DFT results

We ran rev-vdW-DF2 on a 2-atom Mo cluster on Si(111), with one CH3 on each top Si atom (lowest form found, unreacted with the surface) (remark: the same calculation in r2SCAN+rVV10 missed its lab check; rests on an intact structure that is metastable against reacting with the surface) and found that its E/atom above the bulk metal is 4.38 eV and its Eb/n relative to isolated gas-phase atoms (positive = bound) is 2.38 eV.